Computed values

Calculations on D019 Fe3Ga ((10-10) biaxial strain, ε = +0.8%) with DFT (PBEsol) yield a magnetic moment of 1.61 Bohr magnetons per atom.